We ran RPBE on the (0001) surface of HfCu4In (R-3m) and found that its OH adsorption energy using the revised PBE functional of Hammer, Hansen and Nørskov is -0.40 eV, its energy of chlorine adsorption with the revised Perdew–Burke–Ernzerhof (RPBE) functional is -1.32 eV and its difference in adsorption energy (Cl minus OH) calculated with the RPBE functional is -0.92 eV.